According to DFT (r2SCAN), the (001) face of triclinic RuAs3 in #2 (film thickness 11.6 Å) has a surface energy of 1.3 J/m2.
At the DFT (r2SCAN) level, a neutral vacancy on the Pb sublattice (VPb) (next to 5 Se and 1 Te) in orthorhombic Pb3SnSe3Te in #38 (calculated in a cell of 32 atoms) shows a calculated widest gap near the Fermi level of 0.398 eV and a calculated gap between filled and empty levels of 0.000 eV.